Calculated properties

| Formula | Space group | System | Theory | Mean density of states in a window of roughly ±0.2 eV centred on EF [states/eV per atom] | Average band velocity magnitude at EF [10⁵ m/s] |
|---|---|---|---|---|---|
| Re3Ge | I4/mmm | on the lattice of Mn3Ge | HSE06 | 0.705 | 6.192 |